Computed values

| crystal | symmetry | system | measured | theory | remark | result |
|---|---|---|---|---|---|---|
| LiFeCl4 | I-4 | (100) surface, 5.6 Å film | - | HSE06 | - | largest spin moment on one atom 3.860 μB |
| SrMnSi (strontium manganese silicide) | - | slab cut parallel to the (100) plane, thickness ≈ 10 Å, indices referred to the ordered cell, Ca substituted for the outermost Sr | - | HSE06 | - | theoretical band gap 0.00 eV |
| CaTiGe₂O₇ | No. 5 | - | - | LDA | - | theoretical widest gap near the Fermi level 3.050 eV; theoretical gap between filled and empty levels 3.050 eV |
| AlInGe₂O₇ | No. 74 | - | - | MACE-MPA-0 (machine-learned potential) | - | volume 10.2 Å³ per atom |
| BaHfSe3 | Cmcm | - | - | r2SCAN | - | lattice constant a 5.195 Å; lattice constant b 21.76 Å; lattice constant c 5.249 Å |
| CdAlSbSe | No. 160 | gallium atom occupying an aluminum lattice site (Ga_{Al}), doped with 25% gallium | - | HSE06 | - | theoretical widest gap near the Fermi level 1.157 eV; theoretical gap between filled and empty levels 1.157 eV |
| bismuth oxytelluride (Bi₂O₂Te) | No. 139 | - | - | PBEsol+D3(BJ) | - | density of states within about 0.4 eV of the Fermi level 0.076 states/eV per atom |
| Th2N2Se | P-3m1 | (11-20) surface, 8.0 Å film | - | MACE-MPA-0 (machine-learned potential) | - | surface energy 1.08 J/m² |
| Ga₄GeSiO₁₀ | No. 2 | neutral vacancy on the gallium sublattice (V_{Ga}) (site 1 of 2), supercell of 32 atoms | - | HSE06 | - | net spin moment of the cell 3 μB; largest spin moment on one atom 0.718 μB |
| VMoIr6 | P-6m2 | - | - | HSE06 | - | density of states within about 0.4 eV of the Fermi level 0.406 states/eV per atom |
| BaAg₆P₂ (barium silver phosphide) | No. 123 | neutral vacancy on the phosphorus sublattice (V_{P}), supercell of 36 atoms | - | r2SCAN | - | mean outward shift of the defect site's first shell of neighbours -0.036 Å; largest shift of a host atom 0.396 Å |
| intermetallic CeIrIn₅ | No. 123 | manganese atom occupying an iridium lattice site (Mn_{Ir}), 1-in-4 replacement | - | TM | doubtful: it includes the strain energy of another functional's geometry | substitution energy 1.39 eV |
| zirconia (ZrO₂) | No. 12 | (001) surface, t_film = 13.0 Å | ZrO2 (monoclinic, P21/c): mean surface energy = 2.9 J/m² (surface enthalpy, hydrated surface, averaged over facets, calorimetry on nanoparticles) | LDA | doubtful: it includes the strain energy of another functional's geometry | surface energy 1.46 J/m² |
| BaYMnS₄ (barium yttrium manganese sulfide) | No. 11 | potassium atom occupying a barium lattice site (K_{Ba}), 1-in-4 replacement | - | r2SCAN | - | density of states within about 0.4 eV of the Fermi level 0.269 states/eV per atom; spin polarisation near the Fermi level 99.74 %; net spin moment of the cell 15 μB; largest spin moment on one atom 3.481 μB |
| intermetallic TaCo (010) | No. 63 | t_film = 4.1 Å | - | SOGGA | doubtful: it includes the strain energy of another functional's geometry | surface energy 3.22 J/m² |
| intermetallic PtAuGa₂ (010) | No. 26 | t_film = 12.7 Å | - | r2SCAN | - | density of states within about 0.2 eV of the Fermi level 0.237 states/eV per atom |